DFT results

(312) twin plane boundary in C11b-phase MoSi2
functional: r2SCAN
minimum Mo-Mo distance: 3.12 angstrom
closest Mo-Si approach: 2.42 angstrom
minimum Si-Si distance: 2.42 angstrom

the gas-phase ion-pair formation e⁻ + SbH2(NH2) → SbH2⁺ + NH2⁻ + e⁻
functional: r²SCAN-D4//ωB97X-D3(BJ)
remark: not checked against measurements
thermochemical threshold at 0 K: 10.71 eV